## trigonal CuPd2Te6 (space group P-31m)
r2SCAN+rVV10 results
mean Bader basin volume (Cu): 13.7 Å³
mean Bader basin volume (Pd): 18.1 Å³
mean Bader basin volume (Te): 27.7 Å³

## Ca2ZnP2 (space group P63/mmc)
r²SCAN results
mean Bader basin volume (Ca): 14.0 Å³
mean Bader basin volume (Zn): 16.5 Å³
mean Bader basin volume (P): 33.2 Å³

## tetragonal Ba3Sc2H2O5 (space group I4/mmm)
r²SCAN results
mean Bader basin volume (Ba): 25.5 Å³
mean Bader basin volume (Sc): 8.7 Å³
mean Bader basin volume (O): 14.1 Å³
mean Bader basin volume (H): 15.3 Å³

## monoclinic NH4NaPO3F·H2O (space group Pc)
r2SCAN+rVV10 results
mean Bader basin volume (Na): 8.3 Å³
mean Bader basin volume (P): 2.9 Å³
mean Bader basin volume (O): 17.9 Å³
mean Bader basin volume (N): 16.6 Å³
mean Bader basin volume (H): 2.3 Å³
mean Bader basin volume (F): 15.3 Å³

## NaAgGaCl5 (space group C2/c)
r2SCAN+rVV10 results
mean Bader basin volume (Na): 9.3 Å³
mean Bader basin volume (Ag): 23.7 Å³
mean Bader basin volume (Ga): 11.0 Å³
mean Bader basin volume (Cl): 32.6 Å³

## monoclinic CsCdScSe3 (space group P2_1/m)
r2SCAN+rVV10 results
mean Bader basin volume (Cs): 37.6 Å³
mean Bader basin volume (Cd): 19.4 Å³
mean Bader basin volume (Sc): 11.2 Å³
mean Bader basin volume (Se): 36.0 Å³

## YCuGe (space group P63/mmc)
r²SCAN results
mean Bader basin volume (Y): 15.6 Å³
mean Bader basin volume (Cu): 17.1 Å³
mean Bader basin volume (Ge): 24.7 Å³

## rhombohedral Ba6Re2ON6 (space group R-3)
r²SCAN results
mean Bader basin volume (Ba): 26.6 Å³
mean Bader basin volume (Re): 22.4 Å³
mean Bader basin volume (O): 15.9 Å³
mean Bader basin volume (N): 17.6 Å³

## monoclinic Rb2CaSn2S4 (space group C2/m)
r2SCAN+rVV10 results
mean Bader basin volume (Rb): 28.1 Å³
mean Bader basin volume (Ca): 13.4 Å³
mean Bader basin volume (Sn): 24.0 Å³
mean Bader basin volume (S): 34.9 Å³

## Ca4Ni4Si3 (space group Cmcm)
r²SCAN results
mean Bader basin volume (Ca): 14.3 Å³
mean Bader basin volume (Ni): 18.4 Å³
mean Bader basin volume (Si): 24.5 Å³

## orthorhombic MgFeSnO4 (space group Imma)
r2SCAN+U results
mean Bader basin volume (Mg): 5.5 Å³
mean Bader basin volume (Fe): 9.4 Å³
mean Bader basin volume (Sn): 9.8 Å³
mean Bader basin volume (O): 14.6 Å³

## monoclinic Cu3Ga7Se12 (space group Cm)
r²SCAN results
mean Bader basin volume (Cu): 15.1 Å³
mean Bader basin volume (Ga): 15.0 Å³
mean Bader basin volume (Se): 30.6 Å³

## LaAc2ThBi4 (space group P2/m)
r2SCAN+rVV10 results
mean Bader basin volume (La): 25.2 Å³
mean Bader basin volume (Ac): 29.1 Å³
mean Bader basin volume (Th): 27.2 Å³
mean Bader basin volume (Bi): 47.2 Å³

## rhombohedral NaHg6F12 (space group R-3)
r²SCAN results
mean Bader basin volume (Na): 8.2 Å³
mean Bader basin volume (Hg): 19.2 Å³
mean Bader basin volume (F): 14.2 Å³

## rhombohedral PrMg2Ni9 (space group R-3m)
r²SCAN results
mean Bader basin volume (Pr): 17.6 Å³
mean Bader basin volume (Mg): 5.8 Å³
mean Bader basin volume (Ni): 14.5 Å³

## tetragonal C14H6CoKN2O8 (space group I4_1/a)
r2SCAN+rVV10 results
mean Bader basin volume (K): 20.4 Å³
mean Bader basin volume (Co): 7.2 Å³
mean Bader basin volume (C): 8.1 Å³
mean Bader basin volume (O): 16.5 Å³
mean Bader basin volume (N): 10.8 Å³
mean Bader basin volume (H): 5.7 Å³

## rhombohedral La3Ir7Ge2 (space group R-3m)
r²SCAN results
mean Bader basin volume (La): 19.3 Å³
mean Bader basin volume (Ir): 19.6 Å³
mean Bader basin volume (Ge): 12.7 Å³

## orthorhombic Al2GeO5 (space group Cmcm)
r²SCAN results
mean Bader basin volume (Al): 3.3 Å³
mean Bader basin volume (Ge): 6.3 Å³
mean Bader basin volume (O): 13.2 Å³

## cubic ScTaFe4 (space group F-43m)
r²SCAN results
mean Bader basin volume (Sc): 10.1 Å³
mean Bader basin volume (Ta): 17.4 Å³
mean Bader basin volume (Fe): 14.0 Å³

## PbSnPoSe (space group R3m)
r2SCAN+rVV10 results
mean Bader basin volume (Pb): 27.5 Å³
mean Bader basin volume (Sn): 26.0 Å³
mean Bader basin volume (Po): 40.9 Å³
mean Bader basin volume (Se): 31.7 Å³

## orthorhombic Cu2CoBr6 (space group Ibam)
r2SCAN+U+rVV10 results
mean Bader basin volume (Cu): 13.5 Å³
mean Bader basin volume (Co): 13.6 Å³
mean Bader basin volume (Br): 33.9 Å³

## tetragonal Cu2InBS4 (space group I-4)
r²SCAN results
mean Bader basin volume (Cu): 13.9 Å³
mean Bader basin volume (In): 17.6 Å³
mean Bader basin volume (B): 4.0 Å³
mean Bader basin volume (S): 22.6 Å³

## orthorhombic La2SnSb (space group Cmcm)
r2SCAN+rVV10 results
mean Bader basin volume (La): 25.5 Å³
mean Bader basin volume (Sn): 38.3 Å³
mean Bader basin volume (Sb): 44.8 Å³

## orthorhombic LaSn2S4 (space group Cmcm)
r2SCAN+rVV10 results
mean Bader basin volume (La): 21.6 Å³
mean Bader basin volume (Sn): 19.2 Å³
mean Bader basin volume (S): 27.5 Å³

## tetragonal Ba2Pd4ZnGa3 (space group P-4m2)
r²SCAN results
mean Bader basin volume (Ba): 25.0 Å³
mean Bader basin volume (Pd): 23.2 Å³
mean Bader basin volume (Zn): 16.4 Å³
mean Bader basin volume (Ga): 17.6 Å³

## C10H10N4O2 (space group C2/c)
r2SCAN+rVV10 results
mean Bader basin volume (C): 8.7 Å³
mean Bader basin volume (H): 5.5 Å³
mean Bader basin volume (O): 17.4 Å³
mean Bader basin volume (N): 12.8 Å³

## tetragonal Sr2Ni4ZnSb3 (space group P-4m2)
r²SCAN results
mean Bader basin volume (Sr): 18.1 Å³
mean Bader basin volume (Ni): 16.4 Å³
mean Bader basin volume (Zn): 16.7 Å³
mean Bader basin volume (Sb): 26.2 Å³

## tetragonal Fr2K2OI2 (space group I4/mmm)
r2SCAN+rVV10 results
mean Bader basin volume (Fr): 45.8 Å³
mean Bader basin volume (K): 21.5 Å³
mean Bader basin volume (O): 21.5 Å³
mean Bader basin volume (I): 57.5 Å³

## monoclinic Y3Mg3Ni2 (space group C2/m)
r²SCAN results
mean Bader basin volume (Y): 20.9 Å³
mean Bader basin volume (Mg): 21.4 Å³
mean Bader basin volume (Ni): 28.2 Å³

## tetragonal CaIr2GaSi (space group P4/nmm)
r²SCAN results
mean Bader basin volume (Ca): 12.6 Å³
mean Bader basin volume (Ir): 24.7 Å³
mean Bader basin volume (Ga): 13.9 Å³
mean Bader basin volume (Si): 10.2 Å³

## monoclinic Cd2PtPuO6 (space group C2/m)
r2SCAN+U results
mean Bader basin volume (Cd): 15.6 Å³
mean Bader basin volume (Pt): 19.9 Å³
mean Bader basin volume (Pu): 15.1 Å³
mean Bader basin volume (O): 13.0 Å³

## orthorhombic Rb2CuBr2Cl2 (space group Cmce)
r2SCAN+U+rVV10 results
mean Bader basin volume (Rb): 27.7 Å³
mean Bader basin volume (Cu): 11.3 Å³
mean Bader basin volume (Br): 41.8 Å³
mean Bader basin volume (Cl): 26.7 Å³